Compound, Space group, Case, Functional, Result
Cd₂Hg₂ZnS₅, R3m, +0.75% isotropic strain within the (0001) plane, r2SCAN, lowest ω_opt(Γ) (< 0 if imaginary) 19.27 cm^-1
Rb₂YSbTe₄, P2/m, -, PBEsol, lowest ω_opt(Γ) (< 0 if imaginary) 37.63 cm^-1; ε_∞ (isotropic average) 9.239; direction-averaged n(0) 3.040
Ta₂Nb₃Mn, R3̄m, -, HSE06, lowest ω_opt(Γ) (< 0 if imaginary) 105.0 cm^-1
CsK2ScP2O8, P-3m1, "+2.4% uniaxial strain along [11-20], other dimensions held", PBEsol, lowest ω_opt(Γ) (< 0 if imaginary) 55.95 cm^-1; ε_∞ (isotropic average) 3.051; direction-averaged n(0) 1.747
ZrPtSe2Te2, P3m1, -0.75% uniaxial strain along [11-20], r2SCAN+D3(BJ), lowest ω_opt(Γ) (< 0 if imaginary) 26.95 cm^-1
SrFeRhP₂, I4̄m2, -, r2SCAN, lowest ω_opt(Γ) (< 0 if imaginary) 101.5 cm^-1
MgSc₂In, Pmmm, -, HSE12s, lowest ω_opt(Γ) (< 0 if imaginary) 119.7 cm^-1
Cu₂In, C2/c, -, CHGNet 0.3.0 (machine-learned potential), lowest ω_opt(Γ) (< 0 if imaginary) 31.68 cm^-1